tetragonal Tl₄CdOCl₄ (I4/mmm), V_Tl⁰, 30-atom cell / rev-vdW-DF2 / mean outward displacement of first-shell atoms from the defect site: 0.237 angstrom / maximum change in position of a host atom: 0.497 angstrom
B3 aluminium arsenide, V_Al⁰, 32-atom cell / DFT-PBE / mean outward displacement of first-shell atoms from the defect site: -0.099 angstrom / maximum change in position of a host atom: 0.099 angstrom
trigonal MgZnO₂ (P3m1), V_Mg⁰ (site 2 of 3), 36-atom cell / DFT-PBEsol / mean outward displacement of first-shell atoms from the defect site: 0.290 angstrom / maximum change in position of a host atom: 0.310 angstrom
Sb2SSeTe (R3m), neutral Te-on-S antisite, 35-atom cell / PBE+D3(BJ) / mean outward displacement of first-shell atoms from the defect site: 0.147 angstrom / maximum change in position of a host atom: 0.160 angstrom
rhombohedral Mg₄InSb (R3̄m), Mg_In⁰, 24-atom cell / DFT-PBEsol / mean outward displacement of first-shell atoms from the defect site: 0.018 angstrom / maximum change in position of a host atom: 0.030 angstrom
GeSi5N8 (R-3m), neutral Si vacancy (4-fold site), 28-atom cell / DFT-PBE / mean outward displacement of first-shell atoms from the defect site: 0.205 angstrom / maximum change in position of a host atom: 0.239 angstrom
trigonal Si₃CGe₂ (P3m1), C_Ge⁰ (site 1 of 2), 24-atom cell / DFT-PBEsol / mean outward displacement of first-shell atoms from the defect site: -0.319 angstrom / maximum change in position of a host atom: 0.325 angstrom
cubic Zn₄SeS₃ (P4̄3m), V_S⁰, 32-atom cell / DFT-r2SCAN / mean outward displacement of first-shell atoms from the defect site: -0.297 angstrom / maximum change in position of a host atom: 0.298 angstrom
half-Heusler titanium nickel stannide, V_Ni⁰, 24-atom cell / DFT-PBE / mean outward displacement of first-shell atoms from the defect site: -0.049 angstrom / maximum change in position of a host atom: 0.081 angstrom
cubic Rb₂WCl₆ (Fm3̄m), V_Cl⁰, 36-atom cell / DFT-PBE / mean outward displacement of first-shell atoms from the defect site: 0.279 angstrom / maximum change in position of a host atom: 0.279 angstrom
trigonal Tl₃Al₃P₃SbAs₂ (P31m), V_As⁰, 36-atom cell / DFT-PBEsol (remark: doubtful) / mean outward displacement of first-shell atoms from the defect site: -0.045 angstrom
trigonal HfTiSn₂S₈ (P3m1), V_S⁰ (site 4 of 8), 36-atom cell / PBE+D3(BJ) / mean outward displacement of first-shell atoms from the defect site: 0.003 angstrom / maximum change in position of a host atom: 0.700 angstrom